We ran HSE on FePb (P6/mmm) and found that its theoretical band gap is 0.0 eV.